When the etch reaction HfF4(s) + Hdmae(g) → HfF3(dmae)(g) + HF(g) (dmae = 2-dimethylaminoethoxide) of bulk HfF4 crystal (space group C2/c) is calculated with RPBE//r2SCAN+rVV10 (remark: only r2SCAN+rVV10 has a lab check's verdict), the ΔE_overall per atom removed is 0.62 eV.
When the reaction Ga* + 3 F* + HBr(g) → Ga vacancy + GaF2Br(g) + HF(g) at a top Ga atom (originally bonded to 6 F) on sixfold-coordinated site on GaF3(01-12) (2.01 nm^2 surface supercell) is calculated with r2SCAN+rVV10 (remark: this method missed its lab check on which materials etch), the ΔE_overall per atom removed is 4.10 eV.
When the reaction Al* + 3 F* + 3 C2H6(g) → Al vacancy + Al(C2H5)3(g) + 3 HF(g) at a top Al atom (originally bonded to 5 F) on α-phase AlF3(11-20) (1.39 nm^2 surface supercell) is calculated with RPBE//r2SCAN+rVV10 (remark: r2SCAN+rVV10 missed its lab check on which materials etch), the ΔE_overall per atom removed is 8.23 eV.
We ran rev-vdW-DF2//r2SCAN+rVV10 on the reaction Ca* + 2 F* + H(Me2amd)(g) → Ca vacancy + CaF(Me2amd)(g) + HF(g) (Me2amd = N,N'-dimethylacetamidinate) at a top Ca atom (originally bonded to 7 F) on CaF2(111) facet (1.52 nm^2 surface supercell) (remark: r2SCAN+rVV10 missed its lab check on which materials etch) and found that its ΔE_overall per atom removed is 6.21 eV.
When the reaction Fe* + CH3COOH(g) → Fe(CH3COO)(g) + 0.5 H2(g) at the added Fe atom (originally bonded to 4 Fe) on adatom-bearing Fe(110) (1.44 nm^2 surface supercell) is calculated with RPBE//r2SCAN+rVV10 (remark: not checked against measurements), the ΔE_overall per atom removed is 2.60 eV.
When the reaction Hf* + 4 F* + 2 H(Me2amd)(g) → HfF2(Me2amd)2(g) + 2 HF(g) (Me2amd = N,N'-dimethylacetamidinate) at the added Hf atom (originally bonded to 6 F) on HfF4(100) with one added HfF4 unit (1.52 nm² cell) is calculated with r2SCAN+rVV10 (remark: this method missed its lab check on which materials etch), the ΔE_overall per atom removed is 2.76 eV.
When the etch reaction BaF2(s) + 2 HCOOH(g) → Ba(HCOO)2(g) + 2 HF(g) of bulk BaF2 (space group Fm-3m) is calculated with RPBE//r2SCAN+rVV10 (remark: only r2SCAN+rVV10 has a lab check's verdict), the ΔE_overall per atom removed is 2.66 eV.
We ran RPBE//r2SCAN+rVV10 on the etch reaction PdCl2(s) + HNMe2(g) → PdCl(NMe2)(g) + HCl(g) of bulk PdCl2 crystal (space group Pnnm) (remark: only r2SCAN+rVV10 has a lab check's verdict; another spin state is close in energy) and found that its ΔE_overall per atom removed is 1.62 eV.
We ran RPBE//r2SCAN+rVV10 on the etch reaction ZrO2(s) + 4 CF3COOH(g) → Zr(CF3COO)4(g) + 2 H2O(g) of bulk ZrO2 (space group P21/c) (remark: only r2SCAN+rVV10 has a lab check's verdict) and found that its ΔE_overall per atom removed is 0.30 eV.
We ran HSE06-D3(BJ)//r2SCAN+rVV10 on the reaction La* + 3 HCl(g) + NH3(g) → La vacancy holding 3 H + LaCl3(NH3)(g) at a top La atom (originally bonded to 6 O) on clean h-La2O3(0001) (1.20 nm^2 surface supercell) (remark: not checked against measurements; the last uptake includes an O atom's return to its site) and found that its ΔE_overall per atom removed is -2.24 eV.
When the etch reaction ZrF4(s) + PEt3(g) → ZrF4(PEt3)(g) of bulk ZrF4 crystal (space group C2/c) is calculated with r2SCAN+rVV10, the ΔE_overall per atom removed is 1.60 eV.
When the etch reaction 1/2 Al2O3(s) + 3 HCl(g) + 2 CH3CN(g) → AlCl3(CH3CN)2(g) + 1.5 H2O(g) of bulk Al2O3 crystal (space group R-3c) is calculated with ωB97M-V//r2SCAN+rVV10 (remark: only r2SCAN+rVV10 has a lab check's verdict), the ΔE_overall per atom removed is -0.02 eV.
We ran HSE06-D3(BJ)//r2SCAN+rVV10 on the etch reaction LaCl3(s) + NH3(g) → LaCl2(NH2)(g) + HCl(g) of bulk LaCl3 crystal (space group P63/m) (remark: only r2SCAN+rVV10 has a lab check's verdict) and found that its ΔE_overall per atom removed is 5.01 eV.
We ran r2SCAN+rVV10 on the reaction In* + 3 F* + iPrOH(g) → In vacancy + InF2(OiPr)(g) + HF(g) at a top In atom (originally bonded to 6 F) on InF3(01-12) facet (1.17 nm^2 surface supercell) (remark: this method missed its lab check on which materials etch) and found that its ΔE_overall per atom removed is 5.21 eV.
We ran r2SCAN+rVV10 on the reaction Sn* + 4 F* + PMe3(g) → Sn vacancy + SnF4(PMe3)(g) at a top Sn atom (originally bonded to 5 O and 1 F) on fluorinated rutile SnO2(110) (9.3 F/nm²) (1.29 nm^2 surface supercell) (remark: not checked against measurements; sensitive to the slab's thickness) and found that its ΔE_overall per atom removed is 4.36 eV.
When the etch reaction FeF3(s) + HBr(g) → FeF2Br(g) + HF(g) of bulk FeF3 crystal (space group R-3c) is calculated with rev-vdW-DF2//r2SCAN+rVV10 (remark: only r2SCAN+rVV10 has a lab check's verdict), the ΔE_overall per atom removed is 1.79 eV.